With r2SCAN+D3(BJ), we obtain for Ge2H4O2SSe (Pc) a volume of 14.4 Å³ per atom.
With OFR2, we obtain for BaSbAs (P21/m) (+0.5% uniaxial strain along [001]) a calculated band gap of 0.00 eV.
With HSE06, we obtain for LaIrPtSi2 (P4/nmm) a density of states within about 0.2 eV of the Fermi level of 0.251 states/eV per atom.
Calculations on Co4Ga (I4/m) with TM (remark: doubtful: it includes the strain energy of another functional's geometry) yield a formation energy of -0.10 eV per atom.
With PBEsol0, we obtain for CsNa2Cl3 (P-3m1) a lowest optical phonon at the zone centre (negative if imaginary) of 60.29 cm⁻¹.
With LDA+SOC, we obtain for Ag3GeS4 (Pmn21) a density of states within about 0.4 eV of the Fermi level of 0.589 states/eV per atom.
Calculations on CoNi3Al2 (P4mm) with LDA (VWN) yield a calculated band gap of 0.00 eV.
With AM05, we obtain for Cs2H2SSe (P-1) (at 1.5 GPa) a hole mass (harmonic mean over directions) of 0.801 m_e.
With GGA-PBEsol, we obtain for TaWV2C4 (C2/m) (on the lattice of ZrWV2C4) (remark: doubtful: the average over energy may be far from the value at the Fermi level itself, and can even change the other way) a density of states within about 0.2 eV of the Fermi level of 0.449 states/eV per atom.
Calculations on C2H4O2SSe (Pc) (at 4.5 GPa) with HSE06+D3(BJ) yield a calculated band gap of 4.01 eV.
Calculations on SnGe4Te5 (Cm) with GGA-PBEsol yield a lattice constant a of 7.440 Å, a lattice constant b of 4.213 Å, a lattice constant c of 17.45 Å, a density of 6.410 g/cm³, a mean distance to the nearest neighbour of 2.860 Å and a β of the conventional cell of 97.40 °.
Calculations on Hf4O4TeS3 (Amm2) with HSE06+D3 yield a density of 8.514 g/cm³, a mean distance to the nearest neighbour of 2.340 Å, a lattice constant a of 3.451 Å, a lattice constant b of 6.893 Å and a lattice constant c of 16.43 Å.